optB88-vdW//r²SCAN+rVV10 run on amorphous SiO₂ with 4.1 OH per 100 Å² of surface, reaction O-[C3H9Si]* + CoCp2 → O-Co(C5H5)* + [C3H9Si]C5H5 (CoCp2 = bis(cyclopentadienyl)cobalt) at a full inhibitor layer of (dimethylamino)trimethylsilane (bound by SiMe3(NMe2) + H* → SiC3H9* + C2H7N; 2.8 per nm²), slab cell with a surface area of 1.45 nm² (remark: not checked against measurements; from a constrained structure, not a true saddle; one patch of a glass that a learned potential made; the slab has a lower form) finished: transition-state energy referenced to the reactants at infinite separation = 2.78 eV, transition-state energy relative to the adsorbed state = 3.49 eV